Calculated properties

Compound	Symmetry	Method	Transverse speed of sound in a polycrystal [km/s]	Elastic Debye temperature [K]
B₆TaW₂	R-3m	MACE-MPA-0 (machine-learned potential)	3.492	554.9
CaCl₄I₂RbV	C2	PET-OMat-S (machine-learned potential)	1.271	128.4